DFT results

ligand redistribution GeH₂Cl₂(g) + BH₃(g) → GeH₃Cl(g) + BH₂Cl(g) by transition-state theory with Eckart tunneling on PW6B95-D3(BJ)//ωB97X-D3(BJ) (remark: not checked against measurements) → log₁₀ of the second-order rate constant (cm³ molecule⁻¹ s⁻¹) in the infinite-pressure limit at 100 °C -16.8, log₁₀ of the second-order rate constant (cm³ molecule⁻¹ s⁻¹) in the infinite-pressure limit at 200 °C -16.1, log₁₀ of the second-order rate constant (cm³ molecule⁻¹ s⁻¹) in the infinite-pressure limit at 300 °C -15.5, log₁₀ of the second-order rate constant (cm³ molecule⁻¹ s⁻¹) in the infinite-pressure limit at 400 °C -15.1